[r2SCAN] LaGaGe (lanthanum gallium germanide) (#156): density = 6.56 g cm⁻³, energy above the convex hull of competing phases = -28 meV per atom, cohesive energy per atom = 4.41 eV/atom, density of states at the Fermi level = 0.16 per eV per atom
[r2SCAN] V-Ni-Pt compound V₃NiPt₂ (#123): E_f = -0.45 eV/atom
[r2SCAN] CuPS4 (C2/c): r2SCAN high-frequency relative permittivity = 6.42
[r2SCAN+U] RbKMo₂F₆ (rubidium potassium molybdenum fluoride) (#97): mean atomic volume = 18.7 Å³/atom
[r2SCAN] double perovskite Ca₂CrO₆Sb: density = 5.07 g cm⁻³, cohesive energy per atom = 5.31 eV/atom
[r2SCAN] Mg₂FeH₅ (magnesium iron hydride) (#139): density = 2.92 g cm⁻³, energy above the convex hull of competing phases = 24 meV per atom, cohesive energy per atom = 2.75 eV/atom
[PBE] Li-Ca-Bi compound Li₄CaBi₂ (#166): density = 4.93 g cm⁻³, energy above the convex hull of competing phases = 13 meV per atom, cohesive energy per atom = 2.57 eV/atom
[r2SCAN+rVV10] Cr2OSe2 (I4/mmm): mean atomic volume = 17.8 Å³/atom